* Sr7CrTi6Ir2O24 [#8]: HSE06 volume 11.9 Å³/atom
* beta′-Gd2Mo3O12, V_Mo^0, Mo-rich limit: r2SCAN defect formation energy 11.65 eV
* Nb21S8 [#87]: r2SCAN+rVV10 energy of formation -0.70 eV/atom
* BaPt2Ga2 [P21/c]: r2SCAN bulk modulus 79 GPa